* Ge7C (space group Cm): hybrid DFT (HSE06) calculated bandgap 0.00 eV